{"formula": "LiGdSe₂ (11-20)", "sg": "R-3m", "case": "6.1 Å slab", "xc": "DFT-PBEsol", "electron affinity [eV]": 3.9}
{"formula": "MgZnO2", "sg": "Cm", "case": "(010) surface, 6.5 Å film", "xc": "DFT-PBE", "electron affinity [eV]": 3.5}
{"formula": "In₄AlGa₃Se₄Te₄", "case": "2D sheet", "xc": "PW91", "remark": "doubtful", "electron affinity [eV]": 4.6}
{"formula": "nickel tungstate (0 0 1)", "sg": "P2/c", "case": "9.8 Å slab", "xc": "DFT-HSE06", "electron affinity [eV]": 4.8}
{"formula": "ordered PtSe₀.₂₅S₁.₇₅", "case": "2D sheet", "xc": "DFT-PBEsol", "remark": "doubtful", "electron affinity [eV]": 4.7}
{"formula": "rutile hafnium oxide (1 0 0)", "case": "7.3 Å slab", "xc": "HSE06@PBE", "electron affinity [eV]": 3.2, "expt.": "HfO2 (phase not stated): electron affinity 2.7 eV"}
{"formula": "HfSSe", "sg": "P3m1", "case": "2D sheet, 2-layer", "xc": "HSE06@PBE", "electron affinity [eV]": 4.7}
{"formula": "In₂BAs₃ (1 0 0)", "sg": "Imm2", "case": "3.9 Å slab", "xc": "PW91", "electron affinity [eV]": 3.8}
{"formula": "ordered CdS₀.₅Se₀.₅ (11-20)", "sg": "P3m1", "case": "4.2 Å slab", "xc": "DFT (LDA)", "electron affinity [eV]": 3.9}
{"formula": "La2O2Te", "sg": "I4/mmm", "case": "(101) surface, 7.9 Å film", "xc": "DFT-PBE", "electron affinity [eV]": 1.2}
{"formula": "TiWO₅ (1 0 0)", "sg": "Pmn2₁", "case": "3.8 Å slab", "xc": "revPBE", "electron affinity [eV]": 3.9}
{"formula": "SnSi₂CGe₂ (0 1 0)", "sg": "Cm", "case": "7.4 Å slab", "xc": "PBEsol+D3(BJ)", "electron affinity [eV]": 4.3}
{"formula": "Mg₂AsI (11-20)", "sg": "P3m1", "case": "6.2 Å slab", "xc": "HSE06@PBE", "electron affinity [eV]": 3.8}
{"formula": "ordered Ge₀.₅Sn₀.₅O₂ (0 1 0)", "sg": "Cmmm", "case": "13.1 Å slab", "xc": "DFT-PBE", "electron affinity [eV]": 6.4}
{"formula": "CdI2-type platinum dioxide", "case": "2D sheet, 4-layer", "xc": "HSE03", "electron affinity [eV]": 5.3}
{"formula": "chalcopyrite silver gallium sulfide (1 1 0)", "sg": "I-42d", "case": "4.0 Å slab", "xc": "DFT-PBE", "electron affinity [eV]": 3.7}